SevenNet-0 (machine-learned potential) predicts that ordered Sn₀.₅Ge₀.₅O (No. 7) (remark: doubtful: it includes the strain energy of another functional's geometry) has an energy of mixing from GeO and SnO in the Pca21 structure of -15.41 meV/atom.